Simulation summary

tetragonal S4O12 (P-42_1c, No. 114), scheme: MBD, parts: molecules by HSE06+MBD (on r2SCAN+D4's structures) → lattice energy at the HSE06+MBD level 73.8 kJ mol⁻¹